Calculated properties

Experiment gives Si (Si (III), bcc, Ia-3) a = 6.62 Å (metastable at atmospheric pressure, recovered after decompression). Experiment gives Si (Si-III (gamma), cubic, Ia-3) a density of 2.559 g/cm³ (metastable, after pressure release). DFT-r2SCAN predicts that BC8 Si (-1% equibiaxial strain in (111)) has a lattice parameter a of 6.610 angstrom, a ρ of 2.584 g/cm3, an average nearest-neighbour interatomic distance of 2.311 angstrom, a shortest Si–neighbor distance in the first coordination shell of 2.310 angstrom, a distance from Si to its farthest first-shell neighbor of 2.385 angstrom and a (111) out-of-plane strain of 0.451 %.
DFT-PBEsol predicts that CsBaSrO₆I [No. 146] (remark: doubtful) has a hole conductivity effective mass (directional harmonic mean) of 3.183 m_e.
DFT-HSE06 gives CaMn₃O₆ [No. 146] a minimum optical phonon frequency ω_min at the Γ point (imaginary modes negative) of 169.8 cm^-1.
DFT-PBEsol gives Li2BaSnO4 [I-42m] a c33 of 98.53 GPa, a c44 of 25.25 GPa, a Voigt-Reuss-Hill Poisson ratio ν_VRH of 0.315, a longitudinal wave velocity of the polycrystalline aggregate of 4.800 km/s, a polycrystalline transverse sound velocity of 2.493 km/s and an elastic Debye temperature θ_D of 346.4 K.